DFT results

crystal	symmetry	system	functional	result
černýite (Cu2CdSnS4)	-	(001) slab	the study of adsorption in HSE06 (starting from r2SCAN's structures)	ΔE_H* (HSE06) 1.00 eV; ΔE_S* (HSE06) 1.34 eV; E_ads(H) − E_ads(S) (HSE06) -0.34 eV
tetragonal HgBeTe2	I-42d	point defect V_{Te}	the study of a defect in HSE06 (with r2SCAN+rVV10's lattice and size correction)	EC − ED (HSE06) 1.30 eV; EA − E_VBM of the defect (HSE06) 1.09 eV; min(ET − EV, EC − ET) for the deepest defect level in HSE06 0.82 eV